I adsorbed on clean RuAl(110), coverage 4.0 nm⁻², removal of one surface atom as Ru(g), cell area 1.00 nm² | r²SCAN+rVV10 (remark: not checked against measurements; an upper bound; r2SCAN+rVV10's magnetism here may be an artefact) | energy of removal at the most favourable site found, using surface ligands where any are needed 7.47 eV
amorphous HfO₂ with 7.5 oxygen atoms per nm² of its clean surface exchanged for fluorine at 2 F per O, removal of one surface atom as HfF4(g), cell area 1.20 nm² | RPBE//r²SCAN+rVV10 (remark: not checked against measurements; a rebuilt layer, which a real surface needn't reach; an upper bound; one patch of a glass that a learned potential made; the slab may be too thin) | energy of removal at the most favourable site found, using surface ligands where any are needed 0.57 eV
O-precovered Ru(0001) (θ_O = 0.25 ML, hcp hollows, 2×2) with F adsorbed at 11.9 atoms/nm², removal of one surface atom as RuO2F2(g), cell area 1.01 nm² | r²SCAN+rVV10 (remark: not checked against measurements; a rebuilt layer, which a real surface needn't reach; an upper bound) | energy of removal at the most favourable site found, using surface ligands where any are needed 6.19 eV
Si(111)(2×2) + 11.7 H/nm², adsorbed on the bare adatom–rest-atom surface, removal of one surface atom as SiH3(g), cell area 1.53 nm² | rev-vdW-DF2//r²SCAN+rVV10 (remark: not checked against measurements; a rebuilt layer, which a real surface needn't reach; an upper bound) | energy of removal at the most favourable site found, using surface ligands where any are needed 3.07 eV
AlN(101̄0) slab with 6.5 HF per nm² adsorbed on its originally bare surface, removal of one surface atom as AlF3(g), cell area 0.93 nm² | rev-vdW-DF2//r²SCAN+rVV10 (remark: not checked against measurements; an upper bound) | energy of removal at the most favourable site found, using surface ligands where any are needed 7.23 eV
rearranged form of amorphous InGaZnO4 with OH, after adsorbing 1.7 HF per nm², removal of one surface atom as ZnF2(g), 1.16 nm² cell | RPBE//r²SCAN+rVV10 (remark: not checked against measurements; a rebuilt layer, which a real surface needn't reach; an upper bound; one patch of a glass that a learned potential made) | energy of removal at the most favourable site found, using surface ligands where any are needed 2.97 eV
initially unmodified, bare monoclinic ZrO₂(1̄11) in which 6.8 O per square nanometre have each given way to 2 Br, removal of one surface atom as ZrBr4(g), cell area 1.33 nm² | r²SCAN+rVV10 (remark: not checked against measurements; a rebuilt layer, which a real surface needn't reach; an upper bound) | energy of removal at the most favourable site found, using surface ligands where any are needed 0.90 eV
restructured pre-fluorinated rutile TiO₂(110) carrying terminal and bridge-bonded F, following adsorption of 3.5 HF molecules per nm², removal of one surface atom as TiF4(g), cell area 1.15 nm² | rev-vdW-DF2//r²SCAN+rVV10 (remark: not checked against measurements; a rebuilt layer, which a real surface needn't reach; an upper bound; sensitive to the slab's thickness) | energy of removal at the most favourable site found, using surface ligands where any are needed 1.09 eV
Si₀.₅Ge₀.₅(100)-(2×1), with one H on each dimer atom, after replacing 4.9 H per nm² by F, removal of one surface atom as SiF4(g), cell area 1.23 nm² | rev-vdW-DF2//r²SCAN+rVV10 (remark: not checked against measurements; a rebuilt layer, which a real surface needn't reach; an upper bound; one random arrangement of the alloy) | energy of removal at the most favourable site found, using surface ligands where any are needed 1.84 eV
rearranged form of bare C54-TiSi2(001), after adsorbing 15.3 Cl per nm², removal of one surface atom as SiCl4(g), cell area 1.57 nm² | r²SCAN+rVV10 (remark: not checked against measurements; a rebuilt layer, which a real surface needn't reach; an upper bound) | energy of removal at the most favourable site found, using surface ligands where any are needed 0.64 eV
fluorinated α-Al₂O₃(0001) (15.3 bridging F nm⁻²) after exchange of 2.2 O nm⁻² for 2 F apiece, removal of one surface atom as AlF3(g), cell area 1.37 nm² | rev-vdW-DF2//r²SCAN+rVV10 (remark: not checked against measurements; a rebuilt layer, which a real surface needn't reach; an upper bound) | energy of removal at the most favourable site found, using surface ligands where any are needed 2.83 eV
Br-adsorbed Ge(100) (θ = 4.7 Br/nm², clean starting surface: p(2×2), buckled dimers), removal of one surface atom as GeBr2(g), cell area 1.28 nm² | RPBE//r²SCAN+rVV10 (remark: not checked against measurements; an upper bound) | energy of removal at the most favourable site found, using surface ligands where any are needed 1.72 eV
GaN(101̄0) slab with 3.0 HF per nm² adsorbed on its originally bare surface, removal of one surface atom as GaF3(g), cell area 0.99 nm² | HSE06//r²SCAN+rVV10 (remark: not checked against measurements; an upper bound) | energy of removal at the most favourable site found, using surface ligands where any are needed 6.43 eV
otherwise bare In₂O₃(111) slab in the bixbyite structure carrying 6.8 adsorbed HBr per nm², removal of one surface atom as InBr3(g), cell area 1.78 nm² | RPBE//r²SCAN+rVV10 (remark: not checked against measurements; a rebuilt layer, which a real surface needn't reach; an upper bound) | energy of removal at the most favourable site found, using surface ligands where any are needed 0.46 eV
Cu(110) + 16.7 S/nm² (adsorbed on the bare surface), removal of one surface atom as Cu(g), cell area 0.72 nm² | RPBE//r²SCAN+rVV10 (remark: not checked against measurements; a rebuilt layer, which a real surface needn't reach; an upper bound) | energy of removal at the most favourable site found, using surface ligands where any are needed 3.12 eV
restructured amorphous Si₃N₄ surface bearing NH₂ and NH following uptake of 5.2 HCl per nm², removal of one surface atom as NH3(g), cell area 1.16 nm² | r²SCAN+rVV10 (remark: not checked against measurements; a rebuilt layer, which a real surface needn't reach; an upper bound; one patch of a glass that a learned potential made) | energy of removal at the most favourable site found, using surface ligands where any are needed 1.39 eV
Ir(111) + 11.8 Cl/nm² (adsorbed on the bare surface), removal of one surface atom as IrCl3(g), cell area 0.76 nm² | rev-vdW-DF2//r²SCAN+rVV10 (remark: not checked against measurements; a rebuilt layer, which a real surface needn't reach; an upper bound) | energy of removal at the most favourable site found, using surface ligands where any are needed 2.88 eV
initially bare InP(110), after adsorbing 2.7 Cl per nm², removal of one surface atom as InCl3(g), 1.47 nm² cell | r²SCAN+rVV10 (remark: not checked against measurements; a rebuilt layer, which a real surface needn't reach; an upper bound) | energy of removal at the most favourable site found, using surface ligands where any are needed 4.53 eV
hydroxylated rutile SnO2(110), with 4.7 terminal OH and 4.7 bridging OH per nm², after adsorbing 3.1 HCl per nm², removal of one surface atom as H2O(g), cell area 1.29 nm² | HSE06//r²SCAN+rVV10 (remark: not checked against measurements; an upper bound; sensitive to the slab's thickness) | energy of removal at the most favourable site found, using surface ligands where any are needed 0.65 eV
initially bare Ni(100), after adsorbing 12.5 S per nm², removal of one surface atom as Ni(g), 0.96 nm² cell | rev-vdW-DF2//r²SCAN+rVV10 (remark: not checked against measurements; a rebuilt layer, which a real surface needn't reach; an upper bound; its electronic state is in doubt; this coverage is unstable against its neighbours, or a lower structure was missed) | energy of removal at the most favourable site found, using surface ligands where any are needed 5.48 eV
N adsorbed on clean NiAl(110), coverage 4.3 nm⁻², removal of one surface atom as Ni(g), cell area 0.92 nm² | r²SCAN+rVV10 (remark: not checked against measurements; a rebuilt layer, which a real surface needn't reach; an upper bound) | energy of removal at the most favourable site found, using surface ligands where any are needed 5.39 eV
Mo(100) + 10.1 Cl/nm² (adsorbed on the bare surface), removal of one surface atom as MoCl4(g), cell area 0.79 nm² | rev-vdW-DF2//r²SCAN+rVV10 (remark: not checked against measurements; an upper bound; r2SCAN+rVV10's magnetism here may be an artefact) | energy of removal at the most favourable site found, using surface ligands where any are needed 6.66 eV
Al(111) + 7.3 Br/nm² (adsorbed on the bare surface), removal of one surface atom as AlBr(g), cell area 0.83 nm² | rev-vdW-DF2//r²SCAN+rVV10 (remark: not checked against measurements; a rebuilt layer, which a real surface needn't reach; an upper bound) | energy of removal at the most favourable site found, using surface ligands where any are needed 2.00 eV
initially bare Ag(100), after adsorbing 6.0 Br per nm², removal of one surface atom as Ag(g), 1.33 nm² cell | r²SCAN+rVV10 (remark: not checked against measurements; an upper bound) | energy of removal at the most favourable site found, using surface ligands where any are needed 3.61 eV